DFT results

Task: estimate the transition-state theory on ωB97M-V//r2SCAN+rVV10 result for the reaction O-H* + Hf(OiPr)4 → O-Hf(OiPr)3* + iPrOH (Hf(OiPr)4 = tetraisopropoxohafnium) at a full inhibitor layer of acetic acid (bound by AcOH + OH* → C2H3O2* + H2O; 3.4 per nm²), less one molecule per cell, on amorphous SiO2 with 4.1 OH/nm² (supercell area 1.45 nm², p_gas = 10 Pa) (remark: not checked against measurements; an unconfirmed saddle; one patch of a glass that a learned potential made; the slab has a lower form; with estimated vibrations).
Answer: Arrhenius activation energy of the reaction from the adsorbed state (250 °C) 0.82 eV, log10 of the rate constant of the reaction from the adsorbed state in s⁻¹ (250 °C) 5.2, log10 of the reverse rate constant in s⁻¹ (250 °C) 5.4 and log10 of the reaction probability per collision (250 °C) 0.0